compound & symmetry & system & method & remark & result & expt. \\
\hline
rhombohedral La$_2$Ag$_4$SnGa & R$\bar{3}$m, no. 166 & - & DFT (LDA) & - & density of states within about 0.2 eV of the Fermi level 0.276 states/eV per atom & - \\
BAs & Fm-3m & - & DFT-PBE & - & density of states within about 0.2 eV of the Fermi level 0.389 states/eV per atom; mean Fermi velocity 12.15 10⁵ m/s & - \\
zinc blende WN & - & - & rSCAN & - & density of states within about 0.2 eV of the Fermi level 0.872 states/eV per atom; mean Fermi velocity 5.023 10⁵ m/s; energy relative to the wurtzite structure 295.5 meV/atom & - \\
orthorhombic VTa$_2$NbC$_4$ & Pmm2, no. 25 & -2.25% uniaxial strain along [100] & r²SCAN+rVV10 & doubtful: the average over energy may be far from the value at the Fermi level itself, and can even change the other way & density of states within about 0.2 eV of the Fermi level 0.387 states/eV per atom & - \\
tetragonal MnCo$_6$Pt & P4/mmm, no. 123 & +0.75% biaxial strain in the (100) plane & DFT-PBE & - & density of states within about 0.2 eV of the Fermi level 1.579 states/eV per atom; spin polarisation near the Fermi level -21.58 %; largest spin moment on one atom 1.766 μB & - \\
Co3Pt3Al2 & Fmmm & - & DFT-r2SCAN & - & density of states within about 0.2 eV of the Fermi level 0.481 states/eV per atom; spin polarisation near the Fermi level -70.72 %; largest spin moment on one atom 1.841 μB & - \\
hexagonal InN & P$\bar{6}$m2, no. 187 & - & DFT (LDA) & - & density of states within about 0.2 eV of the Fermi level 0.164 states/eV per atom; mean Fermi velocity 4.162 10⁵ m/s; energy relative to the wurtzite structure 550.9 meV/atom & - \\
orthorhombic WMo & Pmm2, no. 25 & - & rev-vdW-DF2 & - & density of states within about 0.2 eV of the Fermi level 0.544 states/eV per atom & - \\
Nb2AsP & Imm2 & - & DFT-PBE & doubtful & density of states within about 0.2 eV of the Fermi level 0.172 states/eV per atom; mean Fermi velocity 3.122 10⁵ m/s & - \\
rhombohedral Sr$_2$N & R$\bar{3}$m, no. 166 & +2.4% uniaxial strain along [0001] & PW91 & - & density of states within about 0.2 eV of the Fermi level 0.315 states/eV per atom; mean Fermi velocity 4.772 10⁵ m/s; energy relative to the unstrained cell 1.929 meV/atom; uniaxial stress, positive in tension 0.926 GPa & - \\
B2 AuZn & - & - & PW91 & - & density of states within about 0.2 eV of the Fermi level 0.238 states/eV per atom; mean Fermi velocity 14.90 10⁵ m/s; Drude plasma energy (mean over directions) 9.305 eV; resistivity times mean free path, ρλ (mean over directions) 8.429 10⁻¹⁶ Ω m² & - \\
trigonal SnGeCO & P3m1, no. 156 & - & DFT-PBE & doubtful & density of states within about 0.2 eV of the Fermi level 0.061 states/eV per atom & - \\
δ-TaN & Fm$\bar{3}$m, no. 225 & - & DFT-PBEsol & - & density of states within about 0.2 eV of the Fermi level 0.365 states/eV per atom; mean Fermi velocity 10.38 10⁵ m/s & - \\
Cr$_2$CGe MAX phase & - & - & rVV10 & - & density of states within about 0.2 eV of the Fermi level 0.973 states/eV per atom & - \\
HfSTe & P3m1 & - & optB88-vdW & doubtful & density of states within about 0.2 eV of the Fermi level 0.096 states/eV per atom & - \\
AuAg & Pm-3m & - & DFT-PBE & - & density of states within about 0.2 eV of the Fermi level 0.290 states/eV per atom; energy relative to the CuPt type structure 27.34 meV/atom & - \\
MoSnS4 & Cmmm & - & LAK & - & density of states within about 0.2 eV of the Fermi level 0.431 states/eV per atom & - \\
orthorhombic CoPt$_2$Ni & Cmmm, no. 65 & -1% biaxial strain in the (010) plane & DFT-PBE & - & density of states within about 0.2 eV of the Fermi level 1.263 states/eV per atom; mean Fermi velocity 3.004 10⁵ m/s; spin polarisation near the Fermi level -65.70 %; largest spin moment on one atom 1.928 μB; energy relative to the unstrained cell 2.338 meV/atom; mean in-plane stress, positive in tension -3.044 GPa & - \\
monoclinic W$_3$Mo$_2$ & C2/m, no. 12 & -0.8% biaxial strain in the (001) plane & DFT-r2SCAN & - & density of states within about 0.2 eV of the Fermi level 0.471 states/eV per atom; energy relative to the unstrained cell 3.648 meV/atom; mean in-plane stress, positive in tension -4.565 GPa & - \\
TaWS$_2$Se$_2$ & - & sheet & DFT-r2SCAN & - & density of states within about 0.2 eV of the Fermi level 0.430 states/eV per atom & - \\
cubic CaWO$_3$ & Pm$\bar{3}$m, no. 221 & - & MS2 & - & density of states within about 0.2 eV of the Fermi level 0.324 states/eV per atom & - \\
C49 TiSi$_2$ & - & - & DFT-r2SCAN & - & density of states within about 0.2 eV of the Fermi level 0.245 states/eV per atom & - \\
TiSeS & P-3m1 & -0.8% uniaxial strain along [11-20] & GFN1-xTB (tight binding) & doubtful: it relaxed to a cell whose proportions differ from the given one's by over 8% & density of states within about 0.2 eV of the Fermi level 0.595 states/eV per atom; energy relative to the unstrained cell 0.166 meV/atom; uniaxial stress, positive in tension -0.691 GPa & - \\
hexagonal VCoGe & P6$_3$/mmc, no. 194 & on the lattice of MnCoGe & DFT-PBEsol & - & density of states within about 0.2 eV of the Fermi level 0.993 states/eV per atom; largest spin moment on one atom 0.000 μB & - \\
ReAg & Pm-3m & - & RPBE & - & density of states within about 0.2 eV of the Fermi level 0.994 states/eV per atom; mean Fermi velocity 4.784 10⁵ m/s & - \\
monoclinic Na$_2$Au$_2$PbGe & Cm, no. 8 & +4.5% biaxial strain in the (001) plane, other dimensions held & DFT-PBE & - & density of states within about 0.2 eV of the Fermi level 0.292 states/eV per atom; energy relative to the unstrained cell 26.11 meV/atom; mean in-plane stress, positive in tension 3.454 GPa & - \\
L12 AgAu$_3$ & - & +0.5% biaxial strain in the (001) plane & DFT-PBE & - & density of states within about 0.2 eV of the Fermi level 0.261 states/eV per atom; mean Fermi velocity 10.09 10⁵ m/s & - \\
AlIn2GaAs2Bi2 & Pmm2 & on the lattice of AlIn2GaAs2Sb2 & PBEsol+D3(BJ) & doubtful & density of states within about 0.2 eV of the Fermi level 0.027 states/eV per atom & - \\
monoclinic TaPtSe$_4$ & P2/m, no. 10 & at 3 GPa & DFT (LDA) & - & density of states within about 0.2 eV of the Fermi level 0.585 states/eV per atom & - \\
Lu3ScN & Pm-3m & at 1.5 GPa & DFT-PBE & - & density of states within about 0.2 eV of the Fermi level 1.218 states/eV per atom & - \\
cubic Mn & Fm$\bar{3}$m, no. 225 & - & PBE+SOC & - & density of states within about 0.2 eV of the Fermi level 1.470 states/eV per atom; mean Fermi velocity 3.931 10⁵ m/s; shear modulus (Hill average) 128.1 GPa; Young's modulus (Hill average) 334.7 GPa; elastic constant C11 390.6 GPa; elastic constant C12 237.6 GPa & Mn (I-43m): shear modulus 80 GPa; Mn (α, complex cubic, I-43m): Young's modulus 200 GPa \\
TiNbO4 & Cmmm & - & DFT-PBEsol & - & density of states within about 0.2 eV of the Fermi level 0.560 states/eV per atom & - \\